Simulation summary

crystal	symmetry	system	theory	remark	result
Heusler InPd₂Sc	-	-	LAK	-	E_f -0.79 eV/atom
orthorhombic ReTiV₂S₈	Pmm2	-	optB86b-vdW	-	calculated energy gap 0.00 eV
rhombohedral Tl₄CdSb₄S	R3m	-	PET-MAD-S 1.6 (machine-learned potential)	-	modulus of rigidity (Hill average) 14.74 GPa; Hill-averaged Young's modulus 39.47 GPa; elastic stiffness constant C11 64.70 GPa; elastic stiffness constant C12 31.02 GPa; elastic stiffness constant C13 26.27 GPa; elastic stiffness constant C33 71.22 GPa
orthorhombic MoHf₂N₃	Immm	-	r2SCAN	-	density ρ 12.28 g/cm^3; mean nearest-neighbour (NN) spacing 2.208 Å; unit-cell edge length a 3.140 Å; lattice parameter b 4.471 Å; c-axis length 9.537 Å; mean distance d_avg of the 6 nearest atoms from the Mo site 2.271 Å
MgZnTe2	P-4m2	+1.2% uniaxial strain along [001]	LDA	-	mean atomic volume 29.7 Å3/atom
trigonal Al₆PdLa₂	P3̄m1	-	r2SCAN	-	E_f -0.55 eV/atom
ferroelectric TaLiO₃	-	(0001) biaxial strain, ε∥ = +4.5%, ε⊥ = 0	r2SCAN	-	mean nearest-neighbour (NN) spacing 1.988 Å; shortest bond length from O to its first coordination sphere 1.924 Å; maximum first-shell bond length around oxygen 2.285 Å
monoclinic BiZnS₂Cl	C2/m	-	HSE06	doubtful	direction-averaged hole mass mh (harmonic mean) 0.645 m_e
Zn3Se2Te	P3m1	-	PET-OMAD-S (machine-learned potential)	without LO-TO splitting	highest phonon wavenumber at q = 0 (without LO–TO splitting) 234 cm^-1
orthorhombic ZnBeTe₂	Pmc2₁	-	LDA	-	direction-averaged hole mass mh (harmonic mean) 0.308 m_e
YHfSb	P4/nmm	-	PET-MAD-S 1.6 (machine-learned potential)	-	lowest zone-center optical phonon frequency (negative if imaginary) 80.98 cm^-1
trigonal Al₃InP₃As	P3m1	-	r2SCAN	-	unit-cell edge length a 3.973 Å; c-axis length 13.09 Å; density ρ 3.375 g/cm^3; mean nearest-neighbour (NN) spacing 2.407 Å
hexagonal MgZrSi	P6̄m2	keeping the ZrZnSi lattice	r2SCAN	-	basal-plane ρλ 50.78 10⁻¹⁶ Ω m²; ρλ along the c-axis 48.46 10⁻¹⁶ Ω m²
Sn2TaNbO7	Cm	+1% uniaxial strain along [001]	PET-MAD-S 1.6 (machine-learned potential)	-	mean atomic volume 14.2 Å3/atom
SrCuO2	Cmcm	-1% biaxial strain in the (010) plane	r2SCAN	-	lowest zone-center optical phonon frequency (negative if imaginary) 82.32 cm^-1
rhombohedral Al₂MgTe₄	R3̄m	-	PBEsol+D3	-	E_f -0.49 eV/atom
orthorhombic NiNbMo	Ima2	-	vdW-DF3-opt2	-	density of electronic states g(E) within roughly 0.2 eV on either side of the Fermi level 0.987 states/eV per atom
monoclinic Al₅P₂SbAs₂	C2	-	vdW-DF-C09	-	E_f -0.44 eV/atom
cubic NiTaSi	F4̄3m	(001) plane strained biaxially by -2%	r2SCAN	doubtful	e-ph resistivity at 300 K (I ∥ ab) 65.68 μΩ-cm; phonon-limited resistivity along the c axis at 300 K 74.47 μΩ-cm; electron-phonon coupling parameter 1.166; electronic mean free path ℓ at 300 K 1.571 nm
CsKCdO2	C2/m	-	HSE06	doubtful: it includes the strain energy of another functional's geometry	E_f -1.04 eV/atom
AlB4N5	I-4m2	at 7.5 GPa	PBEsol	without LO-TO splitting	highest phonon wavenumber at q = 0 (without LO–TO splitting) 1213 cm^-1
tetragonal CuTaMg₂	I4/mmm	-	PBEsol	-	K0 92 GPa
Rb2TeO3	P321	-1.5% biaxial strain in the (0001) plane	HISS	without LO-TO splitting	highest phonon wavenumber at q = 0 (without LO–TO splitting) 832 cm^-1
orthorhombic Pt₄SiGe₃	Pmm2	-	LDA	-	density of electronic states g(E) within roughly 0.2 eV on either side of the Fermi level 0.847 states/eV per atom
monoclinic SnPb₂BaTe₄	P2/m	-	PBEsol	without LO-TO splitting	highest phonon wavenumber at q = 0 (without LO–TO splitting) 118 cm^-1
RbScO2	P63/mmc	-1% uniaxial strain along [1-100]	CAM-B3LYP	-	calculated energy gap 8.20 eV
rhombohedral Zn₂YSbO₆	R3	-	HSE06+BSE	-	refractive index at λ = 589 nm from the Bethe–Salpeter equation 2.055
tetragonal Ni₂NbSi₃	P4̄m2	keeping the VNi₂Si₃ lattice	HISS	-	density of electronic states g(E) within roughly 0.2 eV on either side of the Fermi level 0.277 states/eV per atom
KScO2	P63/mmc	-	HSE06	-	calculated direct band gap 6.029 eV
AgCdSeF	P4/nmm	on the lattice of AgPbSeF	r2SCAN	-	calculated energy gap 0.00 eV
BaAgGa3	I-4m2	-	TM	-	mean atomic volume 22.0 Å3/atom
orthorhombic PtNiCo₄Fe₂B₄	Amm2	-	PBEsol	-	density of electronic states g(E) within roughly 0.4 eV on either side of the Fermi level 0.912 states/eV per atom; spin polarization around the Fermi energy -44.54 %; modulus of rigidity (Hill average) 96.15 GPa; Hill-averaged Young's modulus 257.8 GPa; maximum phonon frequency at Γ (simulation cell) 561.8 cm^-1; maximum spin magnetic moment on a single atom 2.045 μ_B